We ran r2SCAN+rVV10 on the ligand transfer F* + SiBr4 → Br* + SiFBr3, which hands Br to a top Mg atom (originally bonded to 5 F) on MgF2(110) (1.58 nm² cell) (remark: not checked against measurements; the ligand ends on another atom) and found that its reaction energy ΔE = E(separated products) − E(separated reactants) is -0.16 eV and its energy to desorb the gaseous product is 0.46 eV.
We ran r2SCAN+rVV10 on Li/Hf co-substituted GaN in the layered hexagonal phase, kept flat, with cation-site fractions of 8.33% and 16.7%, respectively (stress-free, one quasi-random Ga36Hf8Li4N48 cell) (remark: not checked against measurements) and found that its energy relative to the wurtzite phase is 263.2 meV per formula unit.
We ran r²SCAN on a Ga atom (bonded to 4 O; 3.42 Å from the defect) at interstitial H (charge -1; as a hydroxyl; nearest metals Ga at 2.5 Å, In at 2.6 Å, In at 2.7 Å, In at 3.0 Å and In at 3.2 Å) in amorphous In-Ga-Zn oxide (In:Ga:Zn = 2:3:1) (remark: such values missed their lab check; a learned potential made the glass; it may ionize in a larger cell; metals trap two of the electrons, and in HSE06 such forms are almost never as stable as charge +1) and found that its ⁷¹Ga QCC (C_Q) is 14.8 MHz and its quadrupolar asymmetry parameter ηQ is 0.77.
When a surface Si atom (bonded to 4 Ni and Si, and to N of the adsorbate; level with the adsorbate-free surface's top heavy atom) beside intact adsorbed MeNH2 on clean (010)-oriented NiSi surface (Pnma convention, b shorter than a and c) (coverage 0.89 per nm²) is calculated with RPBE ΔSCF on r2SCAN+rVV10 geometries (remark: its lab check passed, but had no case like this; the thin slab distorts; the surface is metastable, as it has a lower form), the Si 2p3/2 binding energy (referenced to the Fermi level, calibrated to one measured line) is 99.90 eV and the XPS chemical shift of Si 2p3/2 from the substrate component is 0.22 eV.
We ran rev-vdW-DF2//r2SCAN+rVV10 on the reaction GeH3(g) + H* → GeH4(g) (abstraction by a radical) at a surface Ge atom on H-passivated Ge(110) (1.36 nm² cell) (remark: not checked against measurements) and found that its net reaction energy including product desorption, from separated reactants to separated products is -0.68 eV, its reaction energy to the adsorbed product state, referenced to the separated reactants, before desorption is -0.84 eV and its desorption energy of the volatile product is 0.16 eV.
We ran optB88-vdW//rev-vdW-DF2 on CH₂CHCH₂* → CH₂CHCH* + H* on Ir(100) (remark: not checked against measurements) and found that its reaction energy with each species adsorbed separately is -0.23 eV.
We ran rev-vdW-DF2 on an ordered monolayer of the carboxylic acid C3H6O2 (R-COOH → RCOO* + ½ H2, R = ethyl) on bare (110)-oriented NiAl surface (4.33 molecules per nm², 1 per cell) (remark: not checked against measurements) and found that its monolayer formation energy per molecule from the uncoated substrate and the vapor (negative values favorable) is -1.63 eV, its area-normalized reaction energy with respect to the uncoated substrate and the vapor (negative values favorable) is -7.1 eV/nm² and its substrate work function before coating is 4.96 eV.
When an O atom (bonded to 3 Ga; 2.92 Å from the defect) at an O vacancy (charge +2; the missing O was bonded to 3 Ga; nearest metals Ga at 1.6 Å, Ga at 2.0 Å, Ga at 2.1 Å, Ga at 3.6 Å and Ga at 3.6 Å) in Ga₂O₃ in the amorphous phase is calculated with HSE06 on r2SCAN geometries (remark: such values missed their lab check; a learned potential made the glass; includes a lasting rearrangement of the glass), the ¹⁷O C_Q is 6.30 MHz.
When the reaction Ru(cymene)(chd)(g) + 5 CH3CH(CH3)OH(g) → Ru(s) + 5 CH3C(CH3)O(g) + 8 C2H4(g) (chd: 1,3-cyclohexadiene, cymene: p-cymene) is calculated with ωB97M-V with measured sublimation enthalpies (remark: this method missed its lab check), the reaction enthalpy at 298 K is 5.56 eV.
When an O atom (neighbours Zn at 1.99 Å (which has 4 O), In at 2.12 Å (4 O), In at 2.19 Å (6 O), In at 2.29 Å (5 O); 2.43 Å from the defect) at an O vacancy holding one H (charge +1; as H on metal; the missing O was bonded to 4 In; nearest metals In at 2.1 Å, In at 2.2 Å, In at 2.4 Å, In at 2.7 Å and Zn at 3.0 Å) in amorphous oxide with a metal composition of In:Ga:Zn = 2:1:3 is calculated with LAK on r2SCAN geometries (remark: such values missed their lab check; a learned potential made the glass; the sign means little, as η is near 1), the ¹⁷O C_Q is 1.97 MHz and the quadrupolar asymmetry parameter ηQ is 0.98.
We ran PBEsol on r2SCAN geometries on Al interstitial in a-TiB₂ (relaxed from the largest voids, mean over sites) (remark: not checked against measurements; a learned potential made the glass; the glass settled further at some sites; an estimate, as the glass settled further at some sites) and found that its E_sol (ref. bulk Al) is 0.00 eV.
We ran HSE06 on Ni(Sn) in rutile tin dioxide (space group P4₂/mnm, No. 136) (charge +1, spin 1/2, about C2v symmetry, nucleus: O with 1 Ni at 1.93 Å and 2 Sn at 2.30 Å, with the most spin) and found that its oxygen-17 hyperfine interaction tensor eigenvalue closest to zero is 66.8 MHz, its ¹⁷O principal hyperfine coupling constant (middle by magnitude) is 76.6 MHz, its principal component of A(¹⁷O) with the largest absolute value is -325 MHz and its core contribution to the ¹⁷O Fermi contact term is 119 MHz.
When an O atom (bonded to 4 In; 3.26 Å from the defect) at an O vacancy (charge +2; the missing O was bonded to 3 In; nearest metals In at 2.3 Å, In at 2.3 Å, In at 2.6 Å, In at 3.0 Å and In at 3.5 Å) in In₂O₃ in the amorphous phase is calculated with LAK on r2SCAN geometries (remark: such values missed their lab check; a learned potential made the glass; includes a lasting rearrangement of the glass), the ¹⁷O C_Q is 2.68 MHz.
When a C atom (bonded to 3 H and C; one of 2 alike) of intact adsorbed acetylacetone (enol) on bare Pd(111) (coverage 0.95 per nm²) is calculated with PBEsol ΔSCF on r2SCAN+rVV10 geometries (remark: not checked against measurements), the core-level C 1s binding-energy shift (relative to C bonded to 3 H and C in gaseous Hacac, a mean over 2 such atoms, after adding the adsorbate-free surface's work function) is -1.43 eV.
When an O atom (neighbours Zn at 2.02 Å (which has 5 O), In at 2.17 Å (5 O), In at 2.18 Å (5 O), Zn at 2.29 Å (4 O); 2.66 Å from the defect) at an O vacancy (charge 0; the missing O was bonded to 2 In and 2 Zn; nearest metals In at 1.7 Å, In at 2.0 Å, Zn at 2.1 Å, Zn at 2.5 Å and In at 3.6 Å) in amorphous In-Zn oxide (In:Zn = 1:1) is calculated with r2SCAN with a full core hole (remark: such values missed their lab check; a learned potential made the glass), the O K-edge XANES onset shift (same atom, with defect minus without) is -0.06 eV and the O K-edge absorption centroid shift relative to the same atom without the defect is -0.18 eV.
We ran PBEsol on r2SCAN geometries on Re migration by the vacancy mechanism in RuTi (space group Pm-3m) (on Ru's site, paired with a vacancy of Ru) (remark: not checked against measurements) and found that its solute–vacancy binding enthalpy at 0 K (positive when the pair is bound) is 0.00 eV.
We ran r2SCAN+rVV10 on a loss peak (mostly the O-H stretch of weakly hydrogen-bonded OH bonded to Si) in the infrared difference spectrum (after less before, reacting groups only, field normal to the surface, 20 cm-1 line width) of the step Hf-O-H* + AlMe3 → Hf-O-AlMe2* + CH4 (earlier: HfCl4 binds at O-H and loses Cl as HCl, then H2O replaces the grafted group's Cl with OH, releasing HCl (three times)) on SiO₂(101) (α-cristobalite, 4.9 single silanols/nm²) (1.6 nm² cell) (remark: not checked against measurements; the product may have lower forms) and found that its decrease in IR intensity per cell (single-line equivalent, matched by peak height) is 11 km/mol.
We ran HISS on Mg(B) in hexagonal boron nitride (net spin 1 μB at charge 0 and 0 μB at charge -1) (remark: it has rearranged away from the named sites; such values missed their lab check) and found that its 0 K emission peak width (FWHM) for capture of a CBM electron by the 0 charge state is 0.58 eV and its full width at half maximum of the emission band at 0 K for hole capture at charge -1 is 0.53 eV.
When gaseous Sn(NMe2)2 (name: bis(dimethylamido)tin) is calculated with G0W0@ωB97X-D3(BJ)//ωB97X-D3(BJ) (remark: not checked against measurements), the binding energy of occupied level 14 counted down from the HOMO, degenerate levels counted once is 27.0 eV.
When the aqueous Si(SiH₃)₃–Cl + F⁻ reaction (Si–Cl scission, cluster model of Si after halogen etching) (4 further explicit waters, etchant at 1 mol/L, associative path) is calculated with r2SCAN-D4/SMD//B3LYP-D4 (remark: this method missed its lab check; rough, as its top isn't a saddle), the Gibbs energy of activation at 25 °C taken as the largest increase from the reactants or any preceding minimum is 28.2 kJ mol⁻¹ and the log10(k_Eyring/s⁻¹) per bond at 25 °C with 1 mol/L etchant is 7.9.
When solid La(C11H21Si2)3 (C11H21Si2 has SMILES C[Si](C)(C)c1cc[c-]([Si](C)(C)C)c1) (molecular crystal, space group P21/c, 4 formula units per primitive cell, hypothetical packing copied from the Y analogue) is calculated with rev-vdW-DF2 (remark: this method missed its lab check on differences between like compounds; this functional's sublimation energies depend on the pseudopotentials), the static-lattice sublimation energy is 177.5 kJ mol⁻¹, the sublimation enthalpy at 298 K, estimated as the static lattice energy magnitude minus 2RT is 172.5 kJ mol⁻¹, the negative of the intermolecular lattice energy is 188.1 kJ mol⁻¹ and the monomer relaxation energy E(optimized) − E(crystal geometry) is -10.6 kJ mol⁻¹.
We ran LAK on r2SCAN geometries on an O atom (bonded to 2 Ga and 2 Zn; 3.36 Å from the defect) at an O vacancy (charge 0; the missing O was bonded to 2 Ga and 1 Zn; nearest metals Zn at 1.5 Å, Ga at 1.9 Å, Ga at 2.4 Å, Zn at 3.2 Å and Zn at 3.4 Å) in amorphous Ga-Zn oxide (Ga:Zn = 1:2) (remark: such values missed their lab check; a learned potential made the glass; the sign means little, as η is near 1) and found that its ¹⁷O C_Q is 2.08 MHz.
When the reaction HBr(g) → Br(surface) + 1/2 H2(g) on Br/W(110) with 14.2 Br atoms nm⁻² adsorbed on the originally clean surface (0.85 nm² cell) is calculated with rev-vdW-DF2//r2SCAN+rVV10 (remark: r2SCAN+rVV10 missed its lab check; a rebuilt layer, which a real surface needn't reach), the coverage-averaged reaction energy, 0 → this coverage is -1.02 eV.
When one adsorbed Co atom on a (111)-oriented Au substrate compressed by 3% along both in-plane directions is calculated with r2SCAN+rVV10, the d_min(adatom–Au) at the lowest-energy adsorption site is 2.52 Å, the perpendicular height over the clean surface's highest atom, in the most favorable site is 1.86 Å, the Bader charge in the most favourable adsorption site is 0.52 e, the unsigned Hirshfeld spin moment of the adatom in its ground-state adsorption site is 2.19 μ_B and the E(hcp) − E(fcc) is 0.013 eV.